## Na2MnCl4 (Pbam)
r²SCAN results
largest atomic moment: 4.43 μB
magnetisation: 0.00 T
lead of parallel spins over the best other order: -2 meV per magnetic atom

## TbSnO3Cl (C2/m)
GGA-PBEsol results
energy to lift an f electron into the empty bands, in the Hubbard-I limit: 4.6 eV

## Ca2MgPd2 (Immm), (011) surface
GGA-PBEsol results
work function: 3.0 eV

## BaMg5In2 (Immm), spin-orbit: if heavy
r²SCAN with the coupling to phonons results
Sommerfeld coefficient γ in r2SCAN, with any correction for spin-orbit coupling: 9.00 mJ/(mol K²)

## Y2O2Se (I4/mmm)
r²SCAN+rVV10, harmonic results
lowest optical phonon at Γ (negative if imaginary) by r2SCAN: 62 cm⁻¹
highest phonon at Γ without the LO shift by r2SCAN: 559 cm⁻¹
lowest phonon among the waves that double the cell (negative if imaginary) by r2SCAN: -30 cm⁻¹
most imaginary phonon (negative, or 0 if there is none) by r2SCAN: -30 cm⁻¹
top of the phonon spectrum by r2SCAN: 635 cm⁻¹

## As1 Be1 Li1 (#129)
HSE results
lattice thermal conductivity along a at 300 K by the Boltzmann equation in HSE06: 10.56 W/(m K)
lattice thermal conductivity along b at 300 K by the Boltzmann equation in HSE06: 10.56 W/(m K)
lattice thermal conductivity along c at 300 K by the Boltzmann equation in HSE06: 5.10 W/(m K)
free path beyond which half of the heat is carried at 300 K by the Boltzmann equation in HSE06: 18.5 nm
mean lattice thermal conductivity with one isotope of each element at 300 K by the Boltzmann equation in HSE06: 8.77 W/(m K)
share of the heat-carrying phonons' scattering that is by four-phonon collisions at 300 K by the Boltzmann equation in HSE06: 9.8 %

## YMn6Sn4Ge2 (P6/mmm), (10-11) surface
r²SCAN results
surface energy: 1.1 J/m²

## In3 O2 Sr7 (#139)
r²SCAN results
volume: 32 Å³ per atom